## Ti2Cu3NiAl2 (Pn-3m)
EAM (force field) results
cell volume per atom: 14 Å³/atom